Computed values

According to GFN1-xTB (tight binding), indium(III) phosphide (+2% equibiaxial strain in (110)) has a strain energy per atom of 7.386 meV/atom and a half-trace of the in-plane stress tensor (compression negative) of 2.214 GPa.